Computed values

Calculations on the aqueous cleavage of the Si-Ge bond of SiH2(GeH3)-GeH3 (a cluster model of SiGe) by OH⁻ (1 further explicit water, etchant at 1 mol/L, associative path) with PBE0-D3(BJ)/SMD//B3LYP-D4 (remark: this method missed its lab check; the change with temperature is unreliable; with so few waters the barrier may be far off; ωB97M-V's barriers for Ge and SiGe are far above those from measured etch rates) yield a per-bond log10 TST rate (rate in s⁻¹) for 1 M etchant at T = 80 °C of 5.3.